First-principles data

Crystal & Case & Functional & Remark & Result \\
\hline
amorphous In-Zn-O with In:Zn = 1:2 & O atom (bonded to 4 Zn; 3.98 Å from the defect) at interstitial H (charge -1; as H on metal; nearest metals Zn at 1.6 Å, In at 2.2 Å, Zn at 2.4 Å, Zn at 3.1 Å and In at 3.3 Å) & LAK on r²SCAN geometries & such values missed their lab check; a learned potential made the glass; usually not the lowest form at this charge; the sign means little, as η is near 1 & ¹⁷O quadrupole coupling C_Q (eQV_zz/h) 1.73 MHz \\
amorphous Ga-Zn-O with Ga:Zn = 5:1 & O atom (bonded to 3 Ga; to 4 Ga without the defect; 2.64 Å from the defect) at an O vacancy with one H 2.8 Å away (charge -1; as H on metal; the missing O was bonded to 3 Ga; the metals nearest to the vacant site are Ga at 1.5 Å, Ga at 1.6 Å, Ga at 2.3 Å, Ga at 2.9 Å and Ga at 3.1 Å) & HSE06 on r²SCAN geometries & such values missed their lab check; a learned potential made the glass; metals trap two of the electrons & ¹⁷O quadrupole coupling C_Q (eQV_zz/h) 3.47 MHz \\
amorphous In-Ga-O with In:Ga = 1:2 & O atom (bonded to 1 In and 2 Ga at 1.87 to 2.12 Å), defect-free, melt-quenched sample 8 & r²SCAN with semicore states & such values missed their lab check; a learned potential made the glass & ¹⁷O quadrupole coupling C_Q (eQV_zz/h) 5.18 MHz \\
amorphous In-Ga-Zn oxide (In:Ga:Zn = 1:3:6) & O atom (bonded to 1 In and 3 Zn; 3.61 Å from the defect) at an O vacancy (charge 0; the missing O was bonded to 1 Ga and 3 Zn; nearest metals Ga at 1.4 Å, Zn at 1.7 Å, Zn at 1.8 Å, Zn at 2.5 Å and Zn at 3.5 Å) & LAK on r²SCAN geometries & such values missed their lab check; a learned potential made the glass & ¹⁷O quadrupole coupling C_Q (eQV_zz/h) -2.63 MHz \\
a-In–Ga–Zn–O with cation ratio In:Ga:Zn = 3:2:1 & O atom (bonded to 2 In and 2 Ga; 3.27 Å from the defect) at an O vacancy with one H 3.5 Å away (charge -1; as H on metal; the missing O was bonded to 1 Ga and 3 Zn; the metals nearest to the vacant site are Zn at 1.5 Å, Ga at 1.7 Å, Zn at 2.0 Å, In at 3.3 Å and Ga at 3.5 Å) & HSE06 on r²SCAN geometries & such values missed their lab check; a learned potential made the glass; metals trap two of the electrons, and in HSE06 such forms are almost never as stable as charge +1 & ¹⁷O quadrupole coupling C_Q (eQV_zz/h) -1.73 MHz \\
a-In–Ga–Zn–O with cation ratio In:Ga:Zn = 2:1:2 & O atom (bonded to 4 Zn; 3.72 Å from the defect) at an O vacancy (charge +2; the missing O was bonded to 1 In and 3 Zn; nearest metals Zn at 1.9 Å, Zn at 2.4 Å, Zn at 2.4 Å, In at 2.6 Å and Zn at 3.1 Å) & DFT (r2SCAN) & such values missed their lab check; a learned potential made the glass & ¹⁷O quadrupole coupling C_Q (eQV_zz/h) -1.84 MHz; asymmetry parameter η of the electric field gradient tensor 0.49 \\
amorphous In-Zn-O with In:Zn = 1:3 & O atom (bonded to 4 Zn; 3.40 Å from the defect) at an O vacancy (charge 0; the missing O was bonded to 2 In and 2 Zn; nearest metals Zn at 1.8 Å, In at 2.2 Å, In at 2.2 Å, Zn at 2.4 Å and Zn at 3.1 Å) & LAK on r²SCAN geometries & such values missed their lab check; a learned potential made the glass; it may ionize in a larger cell & ¹⁷O quadrupole coupling C_Q (eQV_zz/h) -2.54 MHz \\
amorphous In-Ga-Zn oxide (In:Ga:Zn = 1:4:1) & O atom (bonded to 3 Ga; 3.33 Å from the defect) at an O vacancy (charge +2; the missing O was bonded to 1 In and 2 Ga; nearest metals Ga at 2.6 Å, In at 2.6 Å, Ga at 2.8 Å, Ga at 3.0 Å and Ga at 3.2 Å) & DFT (r2SCAN) & such values missed their lab check; a learned potential made the glass & ¹⁷O quadrupole coupling C_Q (eQV_zz/h) 4.25 MHz; asymmetry parameter η of the electric field gradient tensor 0.74 \\
a-In–Ga–Zn–O with cation ratio In:Ga:Zn = 2:3:1 & O atom (bonded to 2 Ga and 1 Zn; 2.65 Å from the defect) at an O vacancy (charge +2; the missing O was bonded to 1 In, 2 Ga and 1 Zn; nearest metals Zn at 2.2 Å, Ga at 2.3 Å, Ga at 2.3 Å, In at 2.5 Å and Ga at 3.3 Å) & LAK on r²SCAN geometries & such values missed their lab check; a learned potential made the glass; includes a lasting rearrangement of the glass & ¹⁷O quadrupole coupling C_Q (eQV_zz/h) 4.81 MHz \\
amorphous In-Zn-O with In:Zn = 5:1 & O atom (bonded to 4 In; 2.82 Å from the defect) at an O vacancy holding one H (charge -1; as H on metal; the missing O was bonded to 3 In; nearest metals In at 1.8 Å, In at 2.1 Å, In at 2.4 Å, In at 3.4 Å and In at 3.6 Å) & LAK on r²SCAN geometries & such values missed their lab check; a learned potential made the glass; it may ionize in a larger cell; metals trap two of the electrons, and in HSE06 such forms are almost never as stable as charge +1 & ¹⁷O quadrupole coupling C_Q (eQV_zz/h) 1.97 MHz \\
a-In–Ga–Zn–O with cation ratio In:Ga:Zn = 4:1:1 & O atom (bonded to 2 In, 1 Ga and 1 Zn; 3.05 Å from the defect) at an O vacancy (charge +2; the missing O was bonded to 4 In; nearest metals In at 2.0 Å, In at 2.6 Å, In at 2.6 Å, In at 2.7 Å and In at 3.6 Å) & HSE06 on r²SCAN geometries & such values missed their lab check; a learned potential made the glass; includes a lasting rearrangement of the glass & ¹⁷O quadrupole coupling C_Q (eQV_zz/h) 3.06 MHz \\
a-In–Ga–Zn–O with cation ratio In:Ga:Zn = 1:2:1 & O atom (bonded to 1 In and 2 Ga; to 2 In and 2 Ga without the defect; 3.12 Å from the defect) at an O vacancy (charge +2; the missing O was bonded to 1 In, 1 Ga and 1 Zn; nearest metals Zn at 2.4 Å, Ga at 2.8 Å, In at 2.9 Å, Ga at 3.1 Å and Ga at 3.2 Å) & LAK on r²SCAN geometries & such values missed their lab check; a learned potential made the glass; the sign means little, as η is near 1 & ¹⁷O quadrupole coupling C_Q (eQV_zz/h) 2.62 MHz \\
amorphous In-Ga-O with In:Ga = 3:1 & O atom (bonded to 2 In and 1 Ga; 3.41 Å from the defect) at an O vacancy holding one H (charge -1; as H on metal; the missing O was bonded to 3 In and 1 Ga; nearest metals In at 2.1 Å, In at 2.2 Å, Ga at 2.5 Å, In at 2.7 Å and In at 3.6 Å) & DFT (r2SCAN) & such values missed their lab check; a learned potential made the glass; it may ionize in a larger cell; metals trap two of the electrons, and in HSE06 such forms are almost never as stable as charge +1 & ¹⁷O quadrupole coupling C_Q (eQV_zz/h) 4.89 MHz; asymmetry parameter η of the electric field gradient tensor 0.50 \\
In$_2$O$_3$ in the amorphous phase & O atom (bonded to 4 In; to 3 In without the defect; 2.87 Å from the defect) at an O vacancy holding one H (charge -1; as H on metal; the missing O was bonded to 4 In; nearest metals In at 1.9 Å, In at 2.2 Å, In at 2.4 Å, In at 2.4 Å and In at 3.4 Å) & DFT (r2SCAN) & such values missed their lab check; a learned potential made the glass; it may ionize in a larger cell; metals trap two of the electrons, and in HSE06 such forms are almost never as stable as charge +1; includes a lasting rearrangement of the glass & ¹⁷O quadrupole coupling C_Q (eQV_zz/h) 4.67 MHz; asymmetry parameter η of the electric field gradient tensor 0.50 \\
a-In–Ga–Zn–O with cation ratio In:Ga:Zn = 5:1:3 & O atom (of a hydroxyl; neighbours Zn at 1.98 Å (which has 4 O), In at 2.23 Å (6 O); H at 0.980 Å; 0.98 Å from the defect) at interstitial H (charge -1; as a hydroxyl; nearest metals Zn at 2.4 Å, Zn at 2.5 Å, In at 2.7 Å, In at 3.0 Å and Zn at 3.1 Å) & HSE06 on r²SCAN geometries & such values missed their lab check; a learned potential made the glass; it may ionize in a larger cell; metals trap two of the electrons, and in HSE06 such forms are almost never as stable as charge +1 & ¹⁷O quadrupole coupling C_Q (eQV_zz/h) -6.08 MHz; asymmetry parameter η of the electric field gradient tensor 0.29 \\
a-In–Ga–Zn–O with cation ratio In:Ga:Zn = 10:1:1 & O atom (bonded to 3 In and 1 Zn; 2.89 Å from the defect) at interstitial H (charge -1; as H on metal; nearest metals In at 1.8 Å, In at 2.8 Å, Zn at 2.9 Å, Ga at 3.2 Å and In at 3.2 Å) & HSE06 on r²SCAN geometries & such values missed their lab check; a learned potential made the glass; usually not the lowest form at this charge; includes a lasting rearrangement of the glass & ¹⁷O quadrupole coupling C_Q (eQV_zz/h) 1.19 MHz \\
amorphous In-Ga-Zn oxide (In:Ga:Zn = 1:1:4) & O atom (bonded to 2 In and 1 Ga; 3.22 Å from the defect) at an O vacancy (charge 0; the missing O was bonded to 1 In and 3 Zn; nearest metals Zn at 1.5 Å, Zn at 1.6 Å, Zn at 1.6 Å, In at 2.4 Å and Zn at 3.6 Å) & HSE06 on r²SCAN geometries & such values missed their lab check; a learned potential made the glass & ¹⁷O quadrupole coupling C_Q (eQV_zz/h) 4.13 MHz \\
a-In–Ga–Zn–O with cation ratio In:Ga:Zn = 2:1:3 & O atom (neighbours Ga at 1.87 Å (which has 4 O), Zn at 2.00 Å (4 O), Zn at 2.01 Å (4 O), In at 2.23 Å (3 O); 3.14 Å from the defect) at an O vacancy holding one H (charge -1; as H on metal; the missing O was bonded to 2 In and 2 Zn; nearest metals Zn at 1.8 Å, Zn at 1.9 Å, In at 2.4 Å, In at 3.1 Å and Zn at 3.5 Å) & DFT (r2SCAN) & such values missed their lab check; a learned potential made the glass; the structure isn't a minimum in HSE06; it may ionize in a larger cell; metals trap two of the electrons, and in HSE06 such forms are almost never as stable as charge +1 & ¹⁷O quadrupole coupling C_Q (eQV_zz/h) -2.26 MHz; asymmetry parameter η of the electric field gradient tensor 0.62 \\
a-In–Ga–Zn–O with cation ratio In:Ga:Zn = 2:1:1 & O atom (bonded to 2 In and 1 Zn; to 3 In and 1 Zn without the defect; 2.06 Å from the defect) at interstitial H (charge +1; as a hydroxyl; nearest metals Zn at 2.6 Å, In at 2.7 Å, In at 3.0 Å, In at 3.0 Å and In at 3.0 Å) & LAK on r²SCAN geometries & such values missed their lab check; a learned potential made the glass; includes a lasting rearrangement of the glass & ¹⁷O quadrupole coupling C_Q (eQV_zz/h) 2.31 MHz \\
amorphous Ga-Zn oxide (Ga:Zn = 1:5) & O atom (bonded to 4 Zn; 2.61 Å from the defect) at an O vacancy holding one H (charge +1; as H on metal; the missing O was bonded to 4 Zn; nearest metals Zn at 1.6 Å, Zn at 2.0 Å, Zn at 2.1 Å, Zn at 2.9 Å and Zn at 3.5 Å) & DFT (r2SCAN) & such values missed their lab check; a learned potential made the glass & ¹⁷O quadrupole coupling C_Q (eQV_zz/h) -1.55 MHz; asymmetry parameter η of the electric field gradient tensor 0.67 \\
InGaZnO$_4$ (amorphous, quench rate = 270 K/ps) & O atom (bonded to 3 In and 1 Zn; 3.20 Å from the defect) at an O vacancy with one H 3.0 Å away (charge -1; as H on metal; the missing O was bonded to 1 In, 1 Ga and 1 Zn; the metals nearest to the vacant site are Zn at 1.6 Å, In at 2.0 Å, Ga at 2.5 Å, Zn at 3.1 Å and Zn at 3.5 Å) & LAK on r²SCAN geometries & such values missed their lab check; a learned potential made the glass; it may ionize in a larger cell; metals trap two of the electrons, and in HSE06 such forms are almost never as stable as charge +1; includes a lasting rearrangement of the glass & ¹⁷O quadrupole coupling C_Q (eQV_zz/h) -1.33 MHz \\
amorphous In-Ga-Zn oxide (In:Ga:Zn = 3:1:1) & O atom (bonded to 2 In and 2 Ga; to 2 In and 1 Ga without the defect; 3.44 Å from the defect) at an O vacancy with one H 3.9 Å away (charge -1; as H on metal; the missing O was bonded to 2 In and 1 Zn; the metals nearest to the vacant site are Ga at 1.1 Å, Zn at 1.8 Å, Zn at 2.0 Å, In at 3.3 Å and Zn at 3.4 Å) & HSE06 on r²SCAN geometries & such values missed their lab check; a learned potential made the glass; it may ionize in a larger cell; metals trap two of the electrons, and in HSE06 such forms are almost never as stable as charge +1 & ¹⁷O quadrupole coupling C_Q (eQV_zz/h) 2.57 MHz \\
amorphous In-Ga oxide (In:Ga = 2:1) & O atom (bonded to 2 In and 2 Ga at 1.97 to 2.38 Å), defect-free, quenched sample 8 & LAK on r²SCAN geometries & such values missed their lab check; a learned potential made the glass & ¹⁷O quadrupole coupling C_Q (eQV_zz/h) 2.97 MHz \\
amorphous Ga-Zn oxide (Ga:Zn = 2:1) & O atom (neighbours Zn at 1.86 Å (which has 3 O), Ga at 1.90 Å (4 O), Ga at 1.90 Å (4 O); 3.92 Å from the defect) at an O vacancy (charge +2; the missing O was bonded to 2 Ga and 1 Zn; nearest metals Ga at 2.0 Å, Ga at 2.3 Å, Zn at 2.5 Å, Ga at 3.1 Å and Ga at 3.4 Å) & LAK on r²SCAN geometries & such values missed their lab check; a learned potential made the glass; includes a lasting rearrangement of the glass & ¹⁷O quadrupole coupling C_Q (eQV_zz/h) 4.63 MHz; asymmetry parameter η of the electric field gradient tensor 0.40 \\
amorphous Ga-Zn-O with Ga:Zn = 1:2 & O atom (bonded to 2 Ga and 1 Zn; 3.43 Å from the defect) at interstitial H (charge -1; as a hydroxyl; nearest metals Zn at 2.4 Å, Zn at 2.6 Å, Zn at 2.6 Å, Zn at 2.6 Å and Zn at 2.7 Å) & DFT (r2SCAN) & such values missed their lab check; a learned potential made the glass; metals trap two of the electrons, and in HSE06 such forms are almost never as stable as charge +1; includes a lasting rearrangement of the glass & ¹⁷O quadrupole coupling C_Q (eQV_zz/h) 4.79 MHz; asymmetry parameter η of the electric field gradient tensor 0.67 \\
amorphous In-Ga-O with In:Ga = 1:5 & O atom (bonded to 3 Ga; 3.63 Å from the defect) at an O vacancy (charge +2; the missing O was bonded to 3 Ga; nearest metals Ga at 2.1 Å, Ga at 2.4 Å, Ga at 3.0 Å, Ga at 3.1 Å and Ga at 3.6 Å) & LAK on r²SCAN geometries & such values missed their lab check; a learned potential made the glass; includes a lasting rearrangement of the glass & ¹⁷O quadrupole coupling C_Q (eQV_zz/h) 5.43 MHz \\
amorphous Ga2O3 & O atom (bonded to 3 Ga; 2.64 Å from the defect) at an O vacancy holding one H (charge -1; as H on metal; the missing O was bonded to 3 Ga; nearest metals Ga at 1.5 Å, Ga at 1.7 Å, Ga at 2.0 Å, Ga at 3.1 Å and Ga at 3.3 Å) & HSE06 on r²SCAN geometries & such values missed their lab check; a learned potential made the glass; metals trap two of the electrons & ¹⁷O quadrupole coupling C_Q (eQV_zz/h) 4.79 MHz \\
amorphous In-Zn-O with In:Zn = 1:1 & O atom (bonded to 1 In and 3 Zn; 3.05 Å from the defect) at an O vacancy holding one H (charge +1; as H on metal; the missing O was bonded to 1 In and 2 Zn; nearest metals Zn at 1.8 Å, In at 2.1 Å, Zn at 2.4 Å, Zn at 3.4 Å and Zn at 3.5 Å) & LAK on r²SCAN geometries & such values missed their lab check; a learned potential made the glass; the structure isn't a minimum in HSE06 & ¹⁷O quadrupole coupling C_Q (eQV_zz/h) -1.12 MHz \\